DFT results

DFT (r2SCAN) gives cleavage along the (001) plane of F2Mg in P4_2/mnm, no. 136 (rutile-type structure, cut between atomic planes 1.52 Å apart, with Mg and F outermost on both sides) a broken-bond density of 18.8 per nm² and an elastic stiffness C′_33 (x′_3 along the plane normal) of 215 GPa. DFT (r2SCAN) predicts that cleavage along the (110) plane of Al3Ta in I4/mmm, no. 139 (D022 structure, cut between atomic planes 1.36 Å apart, with Al outermost on one side and Ta and Al on the other) has a broken-bond density of 52.1 per nm² and an elastic stiffness C′_33 (x′_3 along the plane normal) of 336 GPa. DFT (r2SCAN) predicts that cleavage along the (11-20) plane of AlN in P6_3mc, no. 186 (wurtzite structure, cut between atomic planes 1.55 Å apart, with Al and N outermost on both sides) has a broken-bond density of 14.9 per nm² and an elastic stiffness C′_33 (x′_3 along the plane normal) of 411 GPa. DFT (r2SCAN) gives cleavage along the (01-12) plane of LiNbO3 in R3c, no. 161 (LiNbO3-type structure, cut between atomic planes 0.98 Å apart, with Li outermost on one side and O on the other) a broken-bond density of 28.3 per nm² and an elastic stiffness C′_33 (x′_3 along the plane normal) of 191 GPa. DFT (r2SCAN) gives cleavage on the (110) plane of MgO in Fm-3m (cut between atomic planes 1.48 Å apart, with Mg and O outermost on both sides) a broken-bond density of 32.1 per nm² and an elastic stiffness C′_33 (x′_3 along the plane normal) of 367 GPa. DFT (r2SCAN) gives cleavage along the (10-10) plane of Zn in P6_3/mmc, no. 194 (cut between atomic planes 1.51 Å apart) a broken-bond density of 46.8 per nm² and an elastic stiffness C′_33 (x′_3 along the plane normal) of 211 GPa. DFT (r2SCAN) predicts that cleavage on the (110) plane of BN in F-43m (cut between atomic planes 1.28 Å apart, with B and N outermost on both sides) has a broken-bond density of 21.7 per nm² and an elastic stiffness C′_33 (x′_3 along the plane normal) of 961 GPa. DFT (r2SCAN) predicts that cleavage along the (010) plane of HfO2 in P2_1/c, no. 14 (baddeleyite structure, axes a < b < c, β = 100°, cut between atomic planes 0.08 Å apart, with O outermost on both sides) has a broken-bond density of 30.1 per nm² and an elastic stiffness C′_33 (x′_3 along the plane normal) of 446 GPa. DFT (r2SCAN) predicts that cleavage on the (103) plane of MoSi2 in I4/mmm (C11b structure, cut between atomic planes 2.00 Å apart, with Mo and Si outermost on both sides) has a broken-bond density of 45.4 per nm² and an elastic stiffness C′_33 (x′_3 along the plane normal) of 511 GPa. DFT (r2SCAN) predicts that cleavage along the (10-10) plane of GaN in P6_3mc, no. 186 (wurtzite structure, cut between atomic planes 1.84 Å apart, with Ga and N outermost on both sides) has a broken-bond density of 12.1 per nm² and an elastic stiffness C′_33 (x′_3 along the plane normal) of 361 GPa.